V_Si near the interface of SiO2 on a strain-relaxed Si0.5Ge0.5(001) substrate, 1.8 Å into the Si0.5Ge0.5 from interface 2, at a site bonded to 1 Ge + 1 O + 2 Si
functional: HSE
remark: one site in one model; the defect moves or rebonds away from this site
total spin magnetisation in charge state +2: 0.00 μB
d_min(O-Si) across the vacancy, q = +2: 1.67 Å

one F atom on free-standing graphene with a four-atom hole (one C and its three neighbours) whose 6 rim atoms each carry one H, at its most stable site
functional: rev-vdW-DF2 on r2SCAN+rVV10 geometries
total magnetic moment μ_tot (spin contribution): 1 μB

C vacancy (V_C) near the SiO2/4H-SiC(1-100) interface, interface 1, site 0.2 Å inside 4H-SiC, with 1 O and 3 Si nearest neighbours bonded
functional: HSE
remark: one site in one model; the defect moves or rebonds away from this site; its rebonding leaves an atom further out short of a bond
total spin magnetisation in charge state +1: 1 μB
d_min(O-Si) across the vacancy, q = +1: 1.82 Å
peak single-atom spin from Hirshfeld population analysis, on C, in the +1 charge state: 0.58 μB

V_N with OH added near the Si3N4/Si(001) interface, z = 0.1 Å into Si, with z = 0 at interface 1
functional: HSE
remark: one site in one model; the passivant doesn't stay bonded at the defect
total spin magnetisation in charge state -2: 0.00 μB

single CO molecule on free-standing graphene with a 6-atom ring vacancy, dissociative adsorption, chemisorbed
functional: rev-vdW-DF2 on r2SCAN+rVV10 geometries
remark: one such state, which may not be the lowest; the spin state depends on the k-mesh
total magnetic moment μ_tot (spin contribution): 1.99 μB
largest opposing on-site moment, absolute value inside the PAW augmentation sphere: 0.46 μB
maximum local moment magnitude, PAW-sphere integrated: 0.72 μB

Ca adatom defect in free-standing monolayer WSe2 (2H phase)
functional: HSE
remark: such sites, shapes and spins missed their lab check
M_tot (spin only, q = +2): 0.0 μB
shortest Ca–Se bond length, charge state +2: 2.78 Å
h_Ca above the outer atomic plane (q = +2): 1.97 Å
Ca Bader charge, charge state +2: 1.57 e
M_tot (spin only, q = +1): 1 μB
shortest Ca–Se bond length, charge state +1: 2.95 Å

missing O atom near the interface of amorphous HfO2 with amorphous Al2O3, a-Al2O3 side, 4.1 Å from interface 1, site with 3 Al nearest neighbors
functional: HSE
remark: one site in one model
total spin magnetisation in charge state +1: 1 μB
shortest Al-Al distance across the vacancy in charge state +1: 2.94 Å
peak single-atom spin from Hirshfeld population analysis, on Al, in the +1 charge state: 0.30 μB

N replacing O near the interface of an amorphous SiO2 layer on amorphous InGaZnO4, interface 1, depth 3.0 Å into a-InGaZnO4, CN(Ga) = 1, CN(In) = 1, CN(Zn) = 2
functional: HSE
remark: one site in one model
total spin magnetisation in charge state +4: 1 μB
d_min of the N atom (bond to O, q = +4): 1.309 Å
Q(N) from IAO analysis, charge state +4: 0.13 e
peak single-atom spin from Hirshfeld population analysis, on N, in the +4 charge state: 0.62 μB

one sulfur atom on free-standing monolayer hexagonal BN with a four-atom pore made by removing one N and its three neighbours, permeation TS
functional: RPBE-D3(0) on r2SCAN+rVV10 geometries
remark: bonds of the sheet break open; the top is no saddle, but the path's highest minimum
total magnetic moment μ_tot (spin contribution): 2 μB
largest opposing on-site moment, absolute value inside the PAW augmentation sphere: 0.17 μB
maximum local moment magnitude, PAW-sphere integrated: 0.38 μB

Al replacing Zr near the interface of an amorphous ZrO2 layer on amorphous Al2O3, a-ZrO2 side, 1.3 Å from interface 1, site with 7 O nearest neighbors
functional: HSE
remark: one site in one model
total spin magnetisation in charge state +1: 0.00 μB
d_min of the Al atom (bond to O, q = +1): 1.747 Å
Q(Al) from IAO analysis, charge state +1: 1.29 e

N substituting for O, with H added, near the a-Al2O3/a-InGaZnO4 interface, depth in a-InGaZnO4 = 6.5 Å, relative to interface 1
functional: HSE
remark: one site in one model; the passivant doesn't stay bonded at the defect
total spin magnetisation in charge state +2: 0.00 μB

H_i near the interfaces of HfO2 with a SiO2 interlayer on Si(001), lower Si(001)/a-SiO2 interface 4, 0.5 Å into the SiO2, coordinated to 1 O at q = +1, to 1 Si at q = -1
functional: HSE
remark: one site in one model; its depth differs with its charge
total spin magnetisation in charge state +1: 0.00 μB
d_min of the H atom (bond to O, q = +1): 0.970 Å
Q(H) from IAO analysis, charge state +1: 0.39 e

O vacancy with added H near the interface of orthorhombic Hf0.5Zr0.5O2(100) on amorphous SiO2, 5.9 Å from interface 1, on the orthorhombic Hf0.5Zr0.5O2 side
functional: HSE
remark: one site in one model
total spin magnetisation in charge state 0: 1 μB
d_min of the H atom (bond to Hf, q = 0): 2.055 Å
Q(H) from IAO analysis, charge state 0: -0.32 e
peak single-atom spin from Hirshfeld population analysis, on Zr, in the 0 charge state: 0.34 μB

Si DB (3 N back-bonds) with Sb on the Si site, Si3N4 on polar GaN, near-interface, interface 2, GaN (000-1) (N face)/amorphous Si3N4, d = 1.0 Å into the Si3N4
functional: HSE
remark: one site in one model
total spin magnetisation in charge state -2: 0.00 μB
d_min of the Sb atom (bond to N, q = -2): 2.128 Å
Q(Sb) from IAO analysis, charge state -2: 0.51 e

N_O defect near the Al2O3-on-Al0.25Ga0.75N(0001) interface, 2.9 Å into amorphous Al2O3 from interface 2 (N face, (000-1), of Al0.25Ga0.75N), site bonded to 3 Al
functional: HSE
remark: one site in one model; its depth differs with its charge
total spin magnetisation in charge state +2: 1 μB
d_min of the N atom (bond to O, q = +2): 1.326 Å
Q(N) from IAO analysis, charge state +2: -0.38 e
peak single-atom spin from Hirshfeld population analysis, on N, in the +2 charge state: 0.53 μB

vacancy on an O site near the interface of nitrided SiO2 with Si(001), a-SiO2 side, 2.7 Å from interface 1, site with 2 Si nearest neighbors
functional: HSE
remark: one site in one model
total spin magnetisation in charge state +2: 0.00 μB
shortest Si-Si distance across the vacancy in charge state +2: 3.73 Å

gallium vacancy near the interface of Si3N4 with the two polar faces of Al0.25Ga0.75N, site 0.7 Å inside Al0.25Ga0.75N from interface 1, where the metal face (0001) of Al0.25Ga0.75N meets Si3N4, with 4 N nearest neighbours
functional: HSE
remark: one site in one model
total spin magnetisation in charge state +1: 0.00 μB
shortest N-N distance across the vacancy in charge state +1: 1.28 Å

Ti on Si's site near the interface of pseudomorphic Si0.75Ge0.25 on Si(001), d = 2.0 Å into Si from interface 1, 4 bonded Si neighbours
functional: HSE
remark: one site in one model
total spin magnetisation in charge state 0: 0.00 μB
d_min of the Ti atom (bond to Si, q = 0): 2.498 Å
Q(Ti) from IAO analysis, charge state 0: 0.95 e

an O vacancy with added F near the interface of SiO2 on relaxed Si0.25Ge0.75(001), 0.0 Å into the amorphous SiO2 from interface 1
functional: HSE
remark: one site in one model; its depth differs with its charge
total spin magnetisation in charge state 0: 1 μB
d_min of the F atom (bond to Si, q = 0): 1.591 Å
Q(F) from IAO analysis, charge state 0: -0.54 e
peak single-atom spin from Hirshfeld population analysis, on Si, in the 0 charge state: 0.53 μB

vacant Si site near the interface between a SiO2 overlayer and Si0.75Ge0.25(110) constrained to the in-plane lattice of Si, 8.7 Å from interface 1 on the Si0.75Ge0.25 side, at a site with 3 Ge and 1 Si nearest neighbours
functional: HSE
remark: one site in one model
total spin magnetisation in charge state +2: 0.00 μB
shortest Ge-Ge distance across the vacancy in charge state +2: 3.69 Å

F-decorated V_O near the interface between Al2O3 and In0.5Ga0.5As(110), within the amorphous Al2O3 network, 0.3 Å beyond interface 1, where the upper (110) surface of In0.5Ga0.5As joins it
functional: HSE
remark: one site in one model
total spin magnetisation in charge state -1: 0.00 μB
d_min of the F atom (bond to Al, q = -1): 1.781 Å
Q(F) from IAO analysis, charge state -1: -0.50 e

interstitial hydrogen close to the interface between pseudomorphic In0.5Ga0.5As and InP(001), 1.1 Å deep on the InP side of interface 1, q = +1 bonds to 1 P, q = -1 bonds to 2 In
functional: HSE
remark: one site in one model; its depth differs with its charge
total spin magnetisation in charge state +1: 0.00 μB
d_min of the H atom (bond to P, q = +1): 1.419 Å
Q(H) from IAO analysis, charge state +1: -0.04 e

V_O–H pair near the monoclinic HfO2(001)/amorphous SiO2 heterointerface, distance to interface 1 = 0.2 Å, in m-HfO2
functional: HSE
remark: one site in one model; the passivant doesn't stay bonded at the defect; its depth differs with its charge
total spin magnetisation in charge state +2: 1 μB
d_min of the H atom (bond to O, q = +2): 0.965 Å
Q(H) from IAO analysis, charge state +2: 0.44 e
peak single-atom spin from Hirshfeld population analysis, on Hf, in the +2 charge state: 0.35 μB

interstitial H near the β-Ga2O3(-201)/a-Al2O3 interface, 0.2 Å into the β-Ga2O3 from interface 1, bonded to 1 O at charge +1, bonded to 3 Al at charge -1
functional: HSE
remark: one site in one model
total spin magnetisation in charge state +1: 0.00 μB
d_min of the H atom (bond to O, q = +1): 0.966 Å
Q(H) from IAO analysis, charge state +1: 0.40 e